| Formula | Symmetry | Case | Functional | Remark | Néel temperature from HSE06 energy mapping [K] | measured |
|---|---|---|---|---|---|---|
| NiPd3O6 | Pbam | transition: Néel | HSE06 fit to orders, Monte Carlo | from a model that lacks a coupling along its rows | 11 | - |
| BFO (BiFeO3) | Cc, monoclinic | transition: Néel | HSE06 fit to orders, Monte Carlo | - | 295 | BiFeO3 (R3c): Néel temperature = 643 K (bulk form) |